DFT results

The (010) facet of monoclinic LiTlZnSe2 (lithium thallium zinc selenide) (space group C2/m, no. 12) (8.3 Å thick layer) was studied in DFT (LDA), where its E_vac − E_CBM equals 3.3 eV.

the orthorhombic Ag3PSe4(100) surface (space group Pmn2_1, no. 31) (3.9 Å thick layer) was studied in DFT-r2SCAN, where its E_vac − E_CBM equals 4.0 eV.

Within DFT-HSE06, the (110) surface of CdTe (space group Pbca) (9.0 Å film) is found to have an E_vac − E_CBM of 4.0 eV. Measurements on CdTe (zinc blende, F-43m) find an electron affinity of 4.28 eV (300 K).

Within DFT-r2SCAN, a thin (11-20)-oriented layer of HgGeS (thickness ≈ 9 Å, Si substituted for the outermost Ge) is found to have an E_vac − E_CBM of 4.6 eV.

The (110) surface of CdSnHg2Se4 (space group Pmn21) (11.4 Å film) was studied in DFT-PBEsol, where its E_vac − E_CBM equals 3.9 eV.

Cl substituting for F in a sheet of AcFBrI (1 in 9) was studied in r²SCAN+rVV10, where its E_vac − E_CBM equals 2.9 eV.

the trigonal TlGeSbBr6(11-20) surface (space group P312, no. 149) (3.6 Å thick layer) was studied in HISS, where its E_vac − E_CBM equals 3.9 eV.

Within DFT-r2SCAN, the (001) facet of monoclinic Ca2RhF8 (calcium rhodium fluoride) (space group C2/m, no. 12) (12.7 Å thick layer) is found to have an E_vac − E_CBM of 6.3 eV.

Within HSE12, a neutral Te monovacancy (6-fold site) in a sheet of Bi2Sb2S3Te3 (20-site supercell) is found to have an E_vac − E_CBM of 4.6 eV.

A 2D sheet of rhombohedral TaVMo2O11 (tantalum vanadium molybdenum oxide) (space group R3m, no. 160) (2 layers thick) was studied in r²SCAN+rVV10 (remark: doubtful), where its E_vac − E_CBM equals 7.9 eV.

Within SCAN+rVV10, the (100) facet of orthorhombic Rb2AgNbSe4 (rubidium silver niobium selenide) (space group Fddd, no. 70) (6.0 Å thick layer) is found to have an E_vac − E_CBM of 3.5 eV.

The (100) facet of tetragonal Na4InBr5 (sodium indium bromide) (space group I4/m, no. 87) (19.2 Å thick layer) was studied in DFT (LDA), where its E_vac − E_CBM equals 2.4 eV.

Within DFT-HSE06, the (10-10) facet of rhombohedral NiGaF6 (nickel gallium fluoride) (space group R-3, no. 148) (4.2 Å thick layer) (remark: doubtful: this k-mesh is coarse for a metal) is found to have an E_vac − E_CBM of 8.0 eV.

A 2D sheet of orthorhombic GeO (germanium(II) oxide) (space group Pca2_1, no. 29) (2 layers thick) was studied in LAK, where its E_vac − E_CBM equals 2.8 eV.

the tetragonal SrAc2S2H4(100) surface (space group I4/mmm, no. 139) (8.3 Å thick layer) was studied in DFT-HSE06, where its E_vac − E_CBM equals 2.1 eV.

The (010) surface of Cd2HgS3 (space group Cmc21) (7.2 Å film) was studied in vdW-DF2, where its E_vac − E_CBM equals 4.6 eV.